First-principles data

crystal, space group, case, theory, remark, result
3R-Se2Ta, -, -, PBEsol, -, density of electronic states g(E) within roughly 0.2 eV on either side of the Fermi level 0.788 states/eV per atom; Fermi velocity averaged over the Fermi surface 2.772 10⁵ m/s
Pt2Mo-type Ni2V (001) surface, -, 3.8 Å thick film, PBE, -, density of electronic states g(E) within roughly 0.2 eV on either side of the Fermi level 1.966 states/eV per atom
NbW2 (100) surface, No. 139, 4.8 Å thick film, PBEsol, -, density of electronic states g(E) within roughly 0.2 eV on either side of the Fermi level 1.564 states/eV per atom
rock-salt ZrN, Fm-3m, "(110) surface, 11.4 Å film", PBEsol, -, density of electronic states g(E) within roughly 0.2 eV on either side of the Fermi level 0.412 states/eV per atom
vulcanite CuTe, -, "sheet, 2 monolayers", rVV10, -, density of electronic states g(E) within roughly 0.2 eV on either side of the Fermi level 0.410 states/eV per atom
Co2FeNi3 (110) surface, No. 99, 6.9 Å thick film, PBEsol, -, density of electronic states g(E) within roughly 0.2 eV on either side of the Fermi level 1.238 states/eV per atom; spin polarisation near the Fermi level -71.57 %; highest spin moment of any atom 2.907 Bohr magnetons
fcc Ir (001) surface, -, 13.4 Å thick film, PBEsol, -, density of electronic states g(E) within roughly 0.2 eV on either side of the Fermi level 1.082 states/eV per atom
cubic AlPt3 (111) surface, -, 6.7 Å thick film, PBE, -, density of electronic states g(E) within roughly 0.2 eV on either side of the Fermi level 0.895 states/eV per atom
GaSb (100) surface, No. 119, 16.6 Å thick film, PBE, -, density of electronic states g(E) within roughly 0.2 eV on either side of the Fermi level 0.439 states/eV per atom
ordered TiGe0.5Si1.5, No. 5, -, r2SCAN, -, density of electronic states g(E) within roughly 0.2 eV on either side of the Fermi level 0.336 states/eV per atom
HfSeTe, No. 156, "sheet, 3 monolayers", rSCAN, -, density of electronic states g(E) within roughly 0.2 eV on either side of the Fermi level 0.144 states/eV per atom
rhombohedral Bi, No. 166, -, r2SCAN+rVV10, doubtful, density of electronic states g(E) within roughly 0.2 eV on either side of the Fermi level 0.056 states/eV per atom
Al9Nb2Ti (100) surface, No. 12, 6.8 Å thick film, LDA, -, density of electronic states g(E) within roughly 0.2 eV on either side of the Fermi level 0.648 states/eV per atom
MgPb, C2/m, "(001) surface, 5.4 Å film", r2SCAN+rVV10, -, density of electronic states g(E) within roughly 0.2 eV on either side of the Fermi level 0.553 states/eV per atom
CoCrFeSi (110) surface, No. 216, 4.0 Å thick film, PBE, -, density of electronic states g(E) within roughly 0.2 eV on either side of the Fermi level 1.073 states/eV per atom; spin polarisation near the Fermi level -11.80 %; highest spin moment of any atom 2.351 Bohr magnetons
C3Ta2V (10-10) surface, No. 164, 5.4 Å thick film, PBE, -, density of electronic states g(E) within roughly 0.2 eV on either side of the Fermi level 0.410 states/eV per atom
MnP-type NiSi (100) surface, -, 10.3 Å thick film, PBEsol, -, density of electronic states g(E) within roughly 0.2 eV on either side of the Fermi level 0.386 states/eV per atom
CdO, Fm-3m, "(110) surface, 9.9 Å film", PBEsol+SOC, -, density of electronic states g(E) within roughly 0.2 eV on either side of the Fermi level 0.185 states/eV per atom
AgTa, No. 129, -, PBEsol, -, density of electronic states g(E) within roughly 0.2 eV on either side of the Fermi level 0.807 states/eV per atom; Fermi velocity averaged over the Fermi surface 4.197 10⁵ m/s
TaVRu2, P4/mmm, "(110) surface, 6.2 Å film", LDA, -, density of electronic states g(E) within roughly 0.2 eV on either side of the Fermi level 1.036 states/eV per atom
Pt, Fm-3m, "(111) surface, 9.2 Å film", PW91, -, density of electronic states g(E) within roughly 0.2 eV on either side of the Fermi level 1.910 states/eV per atom
Cu, -, "(111) film, ca. 10 Å thick", revPBE, -, density of electronic states g(E) within roughly 0.2 eV on either side of the Fermi level 0.326 states/eV per atom
BrCl2CsCu (100) surface, No. 63, 14.5 Å thick film, PBEsol, -, density of electronic states g(E) within roughly 0.2 eV on either side of the Fermi level 0.671 states/eV per atom; spin polarisation near the Fermi level -80.76 %; highest spin moment of any atom 0.526 Bohr magnetons
Fe2O3, R-3c, "(0001) surface, 6.6 Å film", LDA, -, density of electronic states g(E) within roughly 0.2 eV on either side of the Fermi level 0.862 states/eV per atom; spin polarisation near the Fermi level -87.45 %; highest spin moment of any atom 2.967 Bohr magnetons